Within r2SCAN, ordered Sn0.25Si0.75 in P-4m2, No. 115 (P = 1 GPa) is found to have a lowest optical-branch frequency at the BZ center (negative for an imaginary mode) of 105.4 cm⁻¹.
Within HSE06, Sc6HfZrCu4 in I4/mmm, No. 139 is found to have a V/N of 19.5 Å^3/atom.
tetragonal scheelite BiVO4 was studied in PBEsol, where its C33 equals 183.6 GPa, its C44 equals 47.02 GPa, its ν_H equals 0.341, its longitudinal wave speed c_L in a polycrystal equals 5.354 km s⁻¹, its aggregate shear-wave velocity V_S equals 2.629 km s⁻¹ and its Debye temperature from elastic wave velocities equals 377.7 K.
Within HSE03+SOC, K5AuO2Te in P4/mmm is found to have a bulk modulus of 24 GPa.
Mo3IrRhAl3 in P3m1, No. 156 was studied in PET-OMAD-S (machine-learned potential), where its V/N equals 15.4 Å^3/atom.
Within r2SCAN, Sn5SSeTe3 in Cm, No. 8 (lattice fixed to that of Ge5SSeTe3) (remark: without LO-TO splitting) is found to have a top zone-centre optical mode of 216 cm⁻¹.
Within BLYP, La3Zn2Ga in P4/mmm, No. 123 ((100) plane strained biaxially by -0.75%) is found to have a V/N of 28.2 Å^3/atom.
SrFe2O6 in P-31m, No. 162 was studied in OFR2 (remark: not the ground state), where its formation energy per atom equals -1.69 eV atom⁻¹.
Within HSE06, Co2SbAsO2 in P21, No. 4 (remark: without LO-TO splitting) is found to have a top zone-centre optical mode of 589 cm⁻¹.
MgAgAsO4 in Cmcm, No. 63 was studied in PBEsol (remark: without LO-TO splitting), where its top zone-centre optical mode equals 850 cm⁻¹.
Within PBEsol, TaRu3 in P63/mmc, No. 194 is found to have a V/N of 14.3 Å^3/atom.
Within MACE-MPA-0 (machine-learned potential), ordered Mo0.4W0.6C in Amm2, No. 38 is found to have a bulk modulus of 434 GPa.
Ir3Ru in Imm2 was studied in PBEsol+DMFT, where its largest lasting magnetic moment of any d shell in the paramagnetic regime equals 0.135 μ_B, its max. d-shell μ_inst equals 1.578 μ_B and its quasiparticle mass enhancement 1/Z equals 1.059.
Cs3KLi2P2 in Pm, No. 6 ([001], [010] shear strain component = +3.38%) was studied in r2SCAN, where its ε_s equals 14.5.
ScCu3In2O6 in P-3m1, No. 164 was studied in LDA (remark: doubtful: it includes the strain energy of another functional's geometry), where its formation energy per atom equals -1.73 eV atom⁻¹.
L12 CrPd3 in Pm-3m was studied in PET-OMat-S (machine-learned potential) (remark: not the ground state), where its lowest optical-branch frequency at the BZ center (negative for an imaginary mode) equals 139.5 cm⁻¹.
Within PET-OMat-S (machine-learned potential), VRh4 in I4/m, No. 87 is found to have a V/N of 13.9 Å^3/atom.
LuSbO4 in P2/c, No. 13 was studied in PBEsol, where its ε_s equals 16.2.
Within HSE06, Ag5BiF8 in C2/m, No. 12 is found to have a calculated direct gap E_g,dir of 3.288 eV.
AgCu3In2 in P3m1, No. 156 was studied in r²SCAN-L, where its V/N equals 17.0 Å^3/atom.
Cu2ZnSiSe2Te2 in Fmm2, No. 42 (+2% uniaxial strain parallel to [001]) was studied in r2SCAN, where its lattice parameter along the a axis equals 8.031 Å, its unit-cell parameter b equals 8.161 Å, its c-axis length equals 11.69 Å, its ρ_calc equals 5.496 g cm⁻³, its mean nearest-neighbour (NN) spacing equals 2.435 Å and its shortest bond length from Cu to its first coordination sphere equals 2.419 Å.
Ba2AlNbO6 in Fm-3m was studied in PBEsol, where its Debye temperature from elastic wave velocities equals 568.4 K.
ScInAl2N4 in P2/m, No. 10 (P = 2 GPa) was studied in PET-MAD-S 1.6 (machine-learned potential), where its average lattice thermal conductivity at 300 K equals 16.39 W/m·K and its Tr(κ_L)/3 at 300 K with zero isotopic mass variance equals 16.40 W/m·K.
Within PET-OMat-S (machine-learned potential), PtZn3 in P4/mmm, No. 123 is found to have a formation energy per atom of -0.25 eV atom⁻¹.